Computed values

At the r2SCAN with semicore states level, an O atom (bonded to 1 Ga and 2 Zn at 1.83 to 1.92 Å) in amorphous InGaZnO4 of low density (4.75 g/cm³) (defect-free, quenched sample 2) (remark: such values missed their lab check; a learned potential made the glass) shows a NQCC C_Q for ¹⁷O of 5.04 MHz.